Simulation summary

amorphous Ga-Zn mixed oxide with a molar Ga-to-Zn ratio of 1:1, O atom (bonded to 2 Ga and 1 Zn at 1.77 to 2.14 Å), defect-free, quenched sample 4 by HSE06 on r²SCAN geometries (remark: such values missed their lab check; a learned potential made the glass) → ¹⁷O QCC (C_Q) -5.20 MHz
amorphous In-Ga-Zn oxide (In:Ga:Zn = 1:3:6), O atom (bonded to 1 In, 1 Ga and 1 Zn; to 1 In, 1 Ga and 2 Zn without the defect; 2.67 Å from the defect) at an O vacancy holding one H (charge -1; as H on metal; the missing O was bonded to 1 In, 1 Ga and 2 Zn; nearest metals Zn at 1.6 Å, Zn at 1.8 Å, Ga at 2.2 Å, In at 2.3 Å and Zn at 2.6 Å) by HSE06 on r²SCAN geometries (remark: such values missed their lab check; a learned potential made the glass; it may ionize in a larger cell; metals trap two of the electrons, and in HSE06 such forms are almost never as stable as charge +1) → ¹⁷O QCC (C_Q) -5.67 MHz